With r²SCAN, we obtain for a CdHg$_{3}$MgS$_{5}$(100) slab (#44) (film thickness 8.3 Å) a surface energy γ of 0.35 J m-2. Calculations on AgMg$_{2}$ (#194) with DFT-LDA yield a near-Fermi-level density of states (DOS, window half-width ≈ 0.4 eV) of 0.267 states/eV per atom. In experiments on bulk MgSiO3 (enstatite, Pbca), the band gap is 8.8 eV (300 K, normal-incidence specular reflectance). Calculations on a (0001)-oriented surface of akimotoite (magnesium metasilicate) (film thickness 9.1 Å) with GGA-PBE yield a calculated energy band gap of 3.98 eV. With r²SCAN, we obtain for a neutral vacant Ga site in CuAu-type In$_{0.5}$Ga$_{0.5}$As (32-atom host supercell) a mean outward NN displacement Δr around the defect of -0.178 Å and a maximum host-atom displacement of 0.211 Å. With HSE06@PBE, we obtain for a BrFNa$_{2}$(110) slab (#123) (film thickness 11.2 Å) a calculated direct gap E$_{g}$,dir of 6.149 eV. Calculations on an Ag substitutional on Pb (site 2 of 2) in CdPb$_{4}$SnTe$_{6}$ (#164) (substitution level 1/12) with GGA-PBE yield a substitution energy of 1.20 eV. Calculations on ordered GaP$_{0.5}$As$_{0.5}$ (#156) with DFT-LDA yield a cell volume per atom of 20.9 Å³ per atom. With rev-vdW-DF2, we obtain for the (11-20) surface of hcp Ag (P63/mmc) (8.8 Å film) (remark: doubtful) a near-Fermi-level density of states (DOS, window half-width ≈ 0.2 eV) of 0.202 states/eV per atom. With GGA-PBE, we obtain for a W substitutional on Sc in B2 CuSc (substitution level 1/16) a substitution energy of 2.27 eV. With HSE06@PBE, we obtain for the (11-20) surface of LaYO3 (P3m1) (5.7 Å film) a calculated direct gap E$_{g}$,dir of 4.011 eV. Calculations on a neutral vacant Zn site (site 3 of 3) in HgMgS$_{5}$Zn$_{3}$ (#8) (30-atom simulation cell, with respect to the elemental phases) with GGA-PBEsol (remark: doubtful: it includes the strain energy of another functional's geometry) yield an E$_{form}$ of 3.96 eV. With GGA-PBE, we obtain for an AuGeY(11$\bar{2}$0) slab (#186) (film thickness 8.9 Å) a CBM depth below vacuum of 3.78 eV. With MACE-MPA-0 (machine-learned potential), we obtain for a GaGeLi(11$\bar{2}$0) slab (#186) (film thickness 8.4 Å) a surface energy γ of 0.58 J m-2. With GGA-PBE, we obtain for the (010) surface of Cs2Rb (Fmmm) (11.3 Å film) (remark: doubtful: it includes the strain energy of another functional's geometry) a surface energy γ of 0.07 J m-2. Calculations on a Ge$_{2}$Si$_{2}$TaTi(110) slab (#22) (film thickness 4.2 Å) with r²SCAN yield a WF of 3.80 eV. With PET-MAD-S 1.6 (machine-learned potential), we obtain for NaHgH3 (Pm-3m) a cell volume per atom of 12.4 Å³ per atom.